Computed values

crystal, space group, case, functional, remark, result
Ni13Au3, "Amm2, no. 38", "Li substituting for Au (next to 2 Au and 10 Ni), substituted fraction x = 1/6", r2SCAN, -, electronic density of states near the Fermi level (within about 0.4 eV) 1.097 states/eV per atom; net spin magnetic moment per cell 17.5 Bohr magnetons; largest atomic spin magnetic moment 0.768 Bohr magnetons
YScCS, "R3m, no. 160", "Zr substituting for Y, substituted fraction x = 1/13", HSE06, doubtful: it includes the strain energy of another functional's geometry, ΔE_sub -0.46 eV
Ti2WRh, "P4/mmm, no. 123", "(110) facet, 6.6-Å-thick slab", PET-OMat-S (machine-learned potential), -, surface energy per unit area 2.34 J/m^2
Al2TeSe4, "I4/m, no. 87", -, r²SCAN+D4, doubtful: it includes the strain energy of another functional's geometry, ΔH_f -0.72 eV per atom
MgVO3, "Cmcm, no. 63", "(110) facet, 18.6-Å-thick slab", r2SCAN, -, theoretical electronic band gap 1.36 eV
HgTcF6, "C2/m, no. 12", -, r²SCAN+D3(BJ), -, unit-cell parameter a 5.512 angstrom; unit-cell parameter b 7.788 angstrom; cell parameter along the c axis 5.481 angstrom; density 5.963 g/cm^3; mean nearest-neighbour (NN) spacing 1.963 angstrom; average distance between Tc and its 6 nearest neighbours 1.916 angstrom
La6BiSe5, C2/m, "Te substituting for Se (site 1 of 3), 1 in 15", HSE06, doubtful: it includes the strain energy of another functional's geometry, ΔE_sub 0.95 eV
InAlAsSb, "Pmmn, no. 59", -, HSE06, -, electronic density of states near the Fermi level (within about 0.4 eV) 0.338 states/eV per atom